With r²SCAN+D4, we obtain for NOClF2 in P2_1/m a density of 2.13 g/cm³ and an energy above competing phases of 5 meV/atom. With r²SCAN+U, we obtain for CoAsO4 in I4_1md a density of 6.12 g/cm³. Calculations on magnesium molybdenum boride (MgMoB4) in Cmmm with r2SCAN meta-GGA yield a density of 4.65 g/cm³, a cohesive energy of 5.53 eV/atom and a states at Fermi level of 0.09 per eV per atom. With r²SCAN+rVV10, we obtain for NbI4Br in Pmmn a density of 4.28 g/cm³, an energy above competing phases of 77 meV/atom and a cohesive energy of 2.89 eV/atom. Calculations on Na4Ti3OsO12 in R3c (no spin) with r2SCAN meta-GGA yield a density of 4.64 g/cm³ and a cohesive energy of 5.37 eV/atom. With r2SCAN meta-GGA, we obtain for HfTiC2 in R-3m a density of 9.17 g/cm³, an energy above competing phases of 47 meV/atom, a cohesive energy of 7.55 eV/atom and a states at Fermi level of 0.12 per eV per atom. With r²SCAN+rVV10, we obtain for LiCaP in P63/mmc a density of 2.27 g/cm³, an energy above competing phases of 28 meV/atom and a cohesive energy of 3.65 eV/atom. With r2SCAN meta-GGA, we obtain for layered perovskite Sr2MoO4 in I4/mmm a density of 5.61 g/cm³, an energy above competing phases of -7 meV/atom, a cohesive energy of 5.69 eV/atom and a states at Fermi level of 0.14 per eV per atom. With r²SCAN+rVV10, we obtain for silver gallium iodide (AgGaI4) in I-4 a density of 4.95 g/cm³, an energy above competing phases of -27 meV/atom and a cohesive energy of 2.48 eV/atom. Calculations on vanadium sulfide (VS3) in P2_1/m with r2SCAN meta-GGA yield a density of 3.29 g/cm³, an energy above competing phases of 42 meV/atom and a cohesive energy of 4.15 eV/atom. With r²SCAN+rVV10, we obtain for cesium strontium iodide (Cs2SrI4) in I4/mmm a density of 3.76 g/cm³, an energy above competing phases of 54 meV/atom and a cohesive energy of 3.16 eV/atom. With r²SCAN+rVV10, we obtain for La2AcIn intermetallic in Cmcm a density of 7.58 g/cm³, an energy above competing phases of 23 meV/atom, a cohesive energy of 4.09 eV/atom and a states at Fermi level of 1.15 per eV per atom. With r²SCAN+rVV10, we obtain for cesium nickel phosphide (Cs2NiP) in P-6m2 a density of 4.47 g/cm³, an energy above competing phases of 51 meV/atom, a cohesive energy of 2.85 eV/atom and a states at Fermi level of 0.40 per eV per atom. As measured, WSCl4 (P-1) has a density of 3.76 g/cm³ (single crystal, X-ray density, X-ray diffraction). Calculations on tungsten sulfide tetrachloride (WSCl4) in P-1 with r²SCAN+rVV10 yield a density of 3.87 g/cm³, an energy above competing phases of 3 meV/atom and a cohesive energy of 3.81 eV/atom. In experiments on Cs2Sn2O3 (orthorhombic, Pnma), the density is 4.84 g/cm³. With DFT-LDA, we obtain for cesium tin oxide (Cs2Sn2O3) in Pmmn a density of 5.45 g/cm³. Calculations on Ce3GeO8 in I-42m with r2SCAN meta-GGA yield a density of 6.58 g/cm³, an energy above competing phases of 54 meV/atom and a cohesive energy of 6.40 eV/atom.